First-principles data

Sr2SnTe5 (Cm) | DFT (r2SCAN) | average distance from each atom to its closest neighbor 3.019 Å | a-axis length 8.500 Å | unit-cell parameter c 7.167 Å | conventional unit-cell parameter β 124.6 deg
cinnabar CdTe, shear strain of +4.5% between the [11-20] and [1-100] directions | DFT-PBEsol | average distance from each atom to its closest neighbor 2.818 Å | distance from cadmium to the closest atom in its first coordination shell 2.814 Å | first-shell Cd bond distance (max.) 2.844 Å
NiAgB2F8 (P-3m1), on the lattice of PdAgB2F8 | DFT (r2SCAN) | average distance from each atom to its closest neighbor 1.586 Å | average distance from the Ni site to its 6 nearest neighbors 2.123 Å
Pt4Al5Ge (Cmmm), cell parameters taken from Ru4Al5Ge | DFT (r2SCAN) | average distance from each atom to its closest neighbor 2.516 Å | average distance from the Pt site to its 14 nearest neighbors 2.789 Å